First-principles data

We ran PBEsol on the lithium indium fluoride LiInF3 (P-1) and found that its theoretical Eg (direct) is 3.556 eV.